Task: estimate the r²SCAN+rVV10 result for the etch step (*CH2)(*O)2SiF + HF(g) + NH3(g) → (*O)2SiF2 + *CH3 + NH3(g) (HF breaking the Si-C back bond, with NH3 as the proton's relay; CH2 in place of one of the site's O neighbours) on OH-terminated α-cristobalite SiO2(101) (4.9 single silanols/nm²) (1.63 nm² supercell) (remark: not checked against measurements).
Answer: pre-reaction coadsorption energy of both molecules, negative when bound -1.61 eV, energy of the separated products relative to the separated reactants -0.63 eV, energy change from the separated reactants to the products as adsorbed, desorption not included -1.22 eV and energy change on desorption of the gaseous product 0.59 eV